formula & symmetry & theory & result \\
\hline
Mn$_4$MgSi$_8$O$_{22}$ & P1 & r²SCAN+U & C$_{44}$ 32.3 GPa; C$_{55}$ 41.3 GPa; C$_{66}$ 43.4 GPa; C$_{14}$ -9.0 GPa; C$_{15}$ 15.0 GPa; C$_{16}$ 11.3 GPa \\
C$_{10}$H$_8$MnN$_6$O$_4$S$_2$ & P$\bar{1}$ & r²SCAN+rVV10 & C$_{45}$ 1.1 GPa; C$_{46}$ 1.3 GPa; C$_{56}$ 0.6 GPa \\
SrMgCu & C2/m & r²SCAN & C$_{11}$ 45.9 GPa; C$_{12}$ 25.5 GPa; C$_{13}$ 17.2 GPa; C$_{22}$ 56.1 GPa; C$_{23}$ 19.9 GPa; C$_{33}$ 46.9 GPa \\
hafnium zirconium palladium arsenide (Hf$_2$ZrPd$_4$As$_4$) & Pm & r²SCAN & C$_{44}$ 55.5 GPa; C$_{55}$ 50.3 GPa; C$_{66}$ 72.6 GPa; C$_{15}$ 3.5 GPa; C$_{25}$ 0.4 GPa; C$_{35}$ 6.9 GPa \\